First-principles data

Y2RuIr [P4/mmm]; DFT (r2SCAN); mean Bader charge (Y) 1.60 e; mean Bader charge (Ru) -1.48 e; mean Bader charge (Ir) -1.72 e
tetragonal Ag12 Ba1 [No. 139]; DFT (r2SCAN); electrons per atom (filled shells, Ba 5p) 6.0; band centre from the Fermi level (filled shells, Ba 5p) -13.91 eV; electrons per atom (filled shells, Ag 4d) 9.9; band centre from the Fermi level (filled shells, Ag 4d) -4.76 eV
monoclinic C₁₆H₁₄CdN₆ [No. 14]; r2SCAN+rVV10; nearest neighbours (C–H) 1.08 Å; nearest neighbours (C–N) 1.34 Å; nearest neighbours (C–C) 1.38 Å; nearest neighbours (Cd–N) 2.32 Å
orthorhombic Cu1 La3 N1 [No. 62]; DFT (r2SCAN); field gradient Vzz (Cu) 1.67 ×10²¹ V/m²; field gradient's asymmetry (Cu) 0.22; quadrupole coupling size (Cu) 8.89 MHz; highest NQR line (Cu) 4.48 MHz; field gradient Vzz (N) -0.85 ×10²¹ V/m²; field gradient's asymmetry (N) 0.82
cubic F7 In1 Li4 [No. 216]; DFT (r2SCAN); mean Bader charge (Li) 0.91 e; mean Bader charge (In) 2.21 e; mean Bader charge (F) -0.84 e
monoclinic Au6 Ge2 Zn1 [No. 12]; DFT (r2SCAN); permittivity at 633 nm (ε1) -16; permittivity at 633 nm (ε2) 22
cubic Co3 Sb4 Th3 [No. 220]; DFT (r2SCAN); electrons per atom (filled shells, Th 6d) 2.9; band centre from the Fermi level (filled shells, Th 6d) -2.67 eV; electrons per atom (filled shells, Th 5f) 0.6; band centre from the Fermi level (filled shells, Th 5f) -1.50 eV; electrons per atom (filled shells, Co 3d) 7.9; band centre from the Fermi level (filled shells, Co 3d) -1.59 eV
C7H12ClNO3S [P-1]; r2SCAN+rVV10; nearest neighbours (H–O) 0.98 Å; nearest neighbours (H–N) 1.03 Å; nearest neighbours (C–H) 1.08 Å; nearest neighbours (C–O) 1.22 Å; nearest neighbours (C–C) 1.38 Å; nearest neighbours (C–S) 1.71 Å